DFT results

When a dilute solid solution of tin in copper held at 380 °C and −0.8 GPa is calculated with PBEsol barriers and modes in the five-frequency model (remark: positive pressure is hydrostatic tension), the log₁₀ D_solute (cm²/s) is -16.11.